RbCrSe<sub>2</sub> (11-20) surface (P-3m1), 5.7-Å-thick slab
functional: PBEsol+DMFT
calculated E<sub>g</sub>: 0.00 eV

MgRuRhSi (F-43m), substitutional Ga impurity at the Si site (GaSi), sublattice concentration 1/8
functional: r2SCAN-L
density of states within about 0.4 eV of the Fermi energy: 0.423 states/eV per atom

T-yttrium niobate, substitutional Te impurity at the Nb site (TeNb), 25% Te doping
functional: N12
net μ<sub>spin</sub> per cell: 1 μB

RbNa4I5 (C2/m), (110) surface, 8.8 Å film
functional: HISS+SOC
calculated E<sub>g</sub>: 4.49 eV

Se<sub>2</sub>S (P1), neutral antisite Se on the S sublattice (SeS) (site 1 of 2), periodic cell with 36 atoms
functional: r2SCAN+D3(BJ)
mean radial shift ⟨Δr⟩ of the defect's first neighbours (negative if inward): 0.103 Å
largest displacement of a host atom: 0.110 Å

CdHgS2 (I-42d), neutral Cd-on-Hg antisite, 32-atom cell, from the pure elements
functional: vdW-DF2
remark: doubtful: it includes the strain energy of another functional's geometry
formation energy: -1.56 eV

Zr<sub>2</sub>AgIn (I4/mmm), neutral Ag vacancy (VAg), periodic cell with 32 atoms
functional: PBEsol
density of states within about 0.4 eV of the Fermi energy: 0.955 states/eV per atom

Pb<sub>7</sub>S<sub>3</sub>Se<sub>3</sub>Te (P1)
functional: HSE06
calculated largest E<sub>g</sub> near the Fermi energy: 0.866 eV
calculated HOMO-LUMO gap: 0.866 eV

Cs<sub>2</sub>HfF<sub>4</sub>Cl<sub>2</sub> (C2/m), neutral Cl vacancy (VCl), periodic cell with 36 atoms
functional: PBEsol
calculated largest E<sub>g</sub> near the Fermi energy: 4.160 eV
calculated HOMO-LUMO gap: 0.949 eV

BiRu<sub>2</sub>AlO<sub>6</sub> (R3), substitutional In impurity at the Al site (InAl), sublattice concentration 1/4
functional: r²SCAN
length of lattice vector a: 5.302 Å
lattice constant c: 14.26 Å
avg. dopant–NN distance (6 neighbors): 2.169 Å
relative change in mean atomic volume: 2.035 %

PdNiF<sub>6</sub> (11-20) surface (R-3), 12.3-Å-thick slab
functional: r²SCAN
surface energy: 0.85 J m⁻²

gold difluoride (Cmce)
functional: r2SCAN+D3(BJ)
length of lattice vector a: 5.948 Å
lattice constant b: 5.888 Å
lattice constant c: 5.201 Å
ρ: 8.566 g/cc
⟨d<sub>NN</sub>⟩: 2.088 Å
average interlayer distance d: 2.944 Å

DyY<sub>3</sub>Ni<sub>2</sub>Ge<sub>6</sub> (P6/mmm)
functional: PBEsol+DMFT
largest persistent d-electron local moment in the paramagnet: 0.031 μB
largest instantaneous d-electron local moment: 0.971 μB
quasiparticle mass enhancement: 1.065

Hf<sub>5</sub>ZrN<sub>4</sub>O<sub>6</sub> (Cm), neutral Hf vacancy (VHf) (site 4 of 5), periodic cell with 32 atoms
functional: HSE06
calculated largest E<sub>g</sub> near the Fermi energy: 2.139 eV
calculated HOMO-LUMO gap: 1.082 eV
net μ<sub>spin</sub> per cell: 4 μB
maximum spin magnetic moment on a single atom: 1.317 μB

Hg5S3Se2 (C2)
functional: HISS+SOC
calculated lowest direct bandgap: 0.471 eV

Sr<sub>2</sub>PdAg (010) surface (P2<sub>1</sub>/m), 6.9-Å-thick slab
functional: PET-OMat-S (machine-learned potential)
surface energy: 0.54 J m⁻²